| crystal | space group | case | method | remark | harmonic wavenumber [cm-1] | harmonic wavenumber (¹⁵N in place of ¹⁴N at the defect's N) [cm-1] |
|---|---|---|---|---|---|---|
| 2H-MoS2 | P63/mmc | Cl on S's site next to N on S's site, 2H polytype, at the measured lattice, charge -1, Cs symmetry, local vibrational mode: the 4th highest of 4, mostly of atoms other than the defect's N, in a phonon gap | r²SCAN | its lab check passed, but had no case like this | 250 | 249 |